DFT results

DFT (r2SCAN) gives a Ga atom (bonded to 4 O; 3.74 Å from the defect) at interstitial H (charge -1; as a hydroxyl; nearest metals Ga at 2.4 Å, Zn at 2.7 Å, Ga at 2.8 Å, Ga at 3.0 Å and Ga at 3.0 Å) in amorphous Ga-Zn oxide (Ga:Zn = 2:1) (remark: such values missed their lab check; a learned potential made the glass; metals trap two of the electrons) a ⁷¹Ga quadrupolar coupling constant C_Q of 17.8 MHz and a η (EFG) of 0.28.
LAK on r²SCAN geometries gives a Ga atom (bonded to 6 O; 3.65 Å from the defect) at interstitial H (charge -1; as a hydroxyl; nearest metals Ga at 2.4 Å, Ga at 2.6 Å, In at 2.6 Å, Ga at 2.7 Å and In at 3.0 Å) in amorphous In-Ga oxide (In:Ga = 1:2) (remark: such values missed their lab check; a learned potential made the glass; metals trap two of the electrons, and in HSE06 such forms are almost never as stable as charge +1; the sign means little, as η is near 1) a ⁷¹Ga quadrupolar coupling constant C_Q of 8.1 MHz.
DFT (r2SCAN) predicts that a Ga atom (bonded to 4 O; 2.52 Å from the defect) at interstitial H (charge +1; as a hydroxyl; nearest metals Ga at 2.3 Å, Ga at 2.3 Å, Ga at 2.5 Å, Ga at 2.5 Å and Ga at 3.1 Å) in amorphous Ga2O3 (remark: such values missed their lab check; a learned potential made the glass) has a ⁷¹Ga quadrupolar coupling constant C_Q of 6.7 MHz and a η (EFG) of 0.51.
LAK on r²SCAN geometries gives a Ga atom (bonded to 5 O; to 4 O without the defect; 2.28 Å from the defect) at interstitial H (charge +1; as a hydroxyl; nearest metals Ga at 2.3 Å, In at 2.5 Å, In at 2.5 Å, Ga at 2.6 Å and Ga at 2.8 Å) in amorphous oxide with a metal composition of In:Ga:Zn = 1:4:1 (remark: such values missed their lab check; a learned potential made the glass) a ⁷¹Ga quadrupolar coupling constant C_Q of -28.6 MHz.
DFT (r2SCAN) predicts that a Ga atom (neighbours O at 1.79, 1.83 and 1.83 Å; H at 1.59 Å; nearest metal Ga at 3.08 Å; 1.59 Å from the defect) at an O vacancy with two H 2.7 and 4.2 Å away (charge +2; as one H on metal and a hydroxyl; the missing O was bonded to 3 Ga; the metals nearest to the vacant site are Ga at 2.0 Å, Ga at 2.1 Å, Ga at 2.4 Å, Ga at 2.8 Å and Ga at 3.4 Å) in a-GaZnO (Ga:Zn = 5:1) (remark: such values missed their lab check; a learned potential made the glass) has a ⁷¹Ga quadrupolar coupling constant C_Q of 13.5 MHz and a η (EFG) of 0.49.
HSE06 on r²SCAN geometries predicts that a Ga atom (bonded to 4 O at 1.81 to 1.86 Å) in amorphous In-Ga-Zn oxide (In:Ga:Zn = 2:3:1) (defect-free, quenched sample 5) (remark: such values missed their lab check; a learned potential made the glass) has a ⁷¹Ga quadrupolar coupling constant C_Q of 14.1 MHz.
LAK on r²SCAN geometries gives a Ga atom (bonded to 5 O; 3.88 Å from the defect) (the higher in coupling of 2 such) at an O vacancy (charge 0; the missing O was bonded to 3 Ga; nearest metals Ga at 1.4 Å, Ga at 1.6 Å, Ga at 2.8 Å, Ga at 3.2 Å and Ga at 3.4 Å) in a-InGaO (In:Ga = 1:5) (remark: such values missed their lab check; a learned potential made the glass) a ⁷¹Ga quadrupolar coupling constant C_Q of 15.4 MHz.
DFT (r2SCAN) predicts that a Ga atom (bonded to 4 O at 1.82 to 1.88 Å) (the 3rd highest in coupling of 3 such) in a-GaZnO (Ga:Zn = 1:1) (quenched structure 4, no defects) (remark: such values missed their lab check; a learned potential made the glass; the sign means little, as η is near 1) has a ⁷¹Ga quadrupolar coupling constant C_Q of 9.5 MHz and a η (EFG) of 0.95.